DFT results

[r²SCAN+rVV10] silanol-terminated SiO2 (α-cristobalite, (101) face) with 4.9 single ≡Si–OH sites per nm², N atom (in C4H12N2Sn; bonded to 2 C and Sn; accepting an H bond from O) of the adsorbed product of the step O-Sn(NMe2)3* + H → O-Sn(NMe2)2* + HNMe2 (earlier: Sn(NMe2)4 binds at O-H and loses NMe2 as HNMe2), coverage = 0.61/nm2 (remark: the product may have lower forms): bond distance R(N–C) = 1.46 angstrom, bond distance R(N–Sn) = 2.14 angstrom, d(H···A) of the H-bond accepted from O = 1.60 angstrom, height z (z = 0 at the top heavy atom of the adsorbate-free surface) = 1.8 angstrom
[r²SCAN+rVV10] Ir(111), with a quarter layer of O in fcc hollows (2×2), N atom (bonded to 2 C and Sn, and to Ir of the surface; one of 2 alike) of intact adsorbed Sn(NMe2)4, coverage 0.98 per nm² (remark: partly dissociated, with a bond stretched by over 18%): bond distance R(N–C) = 1.47 angstrom, bond distance R(N–Sn) = 2.47 angstrom, interatomic distance of the N-Ir bond (adsorbate to substrate) = 2.15 angstrom, height z (z = 0 at the top heavy atom of the adsorbate-free surface) = 1.1 angstrom